Q: What does r2SCAN give for ZnAl3ON3 [P3m1]?
A: The net magnetic moment μ is 0.00 Bohr magnetons per atom.

Task: estimate the r2SCAN result for Os2Ir3Ga2Al7 [#118].
Answer: net magnetic moment μ 0.00 Bohr magnetons per atom

Task: estimate the HSE06 result for MgZnSc3SbS8 [Pmm2].
Answer: net magnetic moment μ 0.00 Bohr magnetons per atom

Task: estimate the HSE06+D3 result for Li2S [P63/mmc].
Answer: net magnetic moment μ 0.00 Bohr magnetons per atom

Task: estimate the HSE06 result for CaBiMgSbO6 [P21].
Answer: net magnetic moment μ 0.00 Bohr magnetons per atom

Task: estimate the HSE06 result for Cu3WO6 [Pa-3].
Answer: net magnetic moment μ 0.00 Bohr magnetons per atom

Task: estimate the r2SCAN result for Fe2Pd [#71].
Answer: net magnetic moment μ 2.13 Bohr magnetons per atom

Q: What does r2SCAN give for Y3O4F [Cc]?
A: The net magnetic moment μ is 0.00 Bohr magnetons per atom.

Q: What does r2SCAN give for YCu2Si2 [#139]?
A: The net magnetic moment μ is 0.00 Bohr magnetons per atom.

Task: estimate the r2SCAN result for SrLaZnTl [Cmcm] (remark: the magnetic order is undecided).
Answer: net magnetic moment μ 0.00 Bohr magnetons per atom

Q: What does r2SCAN give for CsAuGe2Cl6 [#205]?
A: The net magnetic moment μ is 0.00 Bohr magnetons per atom.

Task: estimate the r²SCAN+rVV10 result for Ni4B9N9Br8 [#156] (remark: the magnetic order is undecided).
Answer: net magnetic moment μ 0.27 Bohr magnetons per atom

Task: estimate the r²SCAN+U result for Bi2MnHfO6 [#146].
Answer: net magnetic moment μ 0.00 Bohr magnetons per atom

Q: What does r2SCAN give for Lu2PdSi3 [#194]?
A: The net magnetic moment μ is 0.00 Bohr magnetons per atom.

Q: What does r2SCAN give for LuAP (lutetium orthoaluminate)?
A: The net magnetic moment μ is 0.00 Bohr magnetons per atom.

Task: estimate the r2SCAN result for SiTe2 [I-43m].
Answer: net magnetic moment μ 0.00 Bohr magnetons per atom

Task: estimate the r2SCAN result for CeTiN2 [#166].
Answer: net magnetic moment μ 0.00 Bohr magnetons per atom

Q: What does r2SCAN give for BaMgPd2O6 [P-31m]?
A: The net magnetic moment μ is 0.00 Bohr magnetons per atom.

Q: What does r2SCAN give for magnesium bismuthate [#150]?
A: The net magnetic moment μ is 0.00 Bohr magnetons per atom.

Task: estimate the r2SCAN result for Sc3Ni2Os4 [I41/amd].
Answer: net magnetic moment μ 0.00 Bohr magnetons per atom

Task: estimate the r2SCAN result for Cs7B12H12 [#166] (remark: the magnetic order is undecided).
Answer: net magnetic moment μ 0.02 Bohr magnetons per atom

Q: What does r2SCAN give for HfBeB [#187]?
A: The net magnetic moment μ is 0.00 Bohr magnetons per atom.

Task: estimate the r2SCAN result for LaZn2Si2 [I4/mmm].
Answer: net magnetic moment μ 0.00 Bohr magnetons per atom

Q: What does r2SCAN give for ZrW2N4 [#60]?
A: The net magnetic moment μ is 0.00 Bohr magnetons per atom.